First-principles data

Task: estimate the r2SCAN result for Zr$_{3}$B$_{4}$ (space group Immm).
Answer: near-Fermi-level density of states (DOS, window half-width ≈ 0.4 eV) 0.422 states/eV per atom

Task: estimate the PBEsol result for Fe$_{2}$IrAl$_{3}$ (space group P4/mmm).
Answer: near-Fermi-level density of states (DOS, window half-width ≈ 0.4 eV) 0.758 states/eV per atom, spin polarization around the Fermi energy -47.26 % and max. atomic spin moment m$_{s}$ 0.591 Bohr magnetons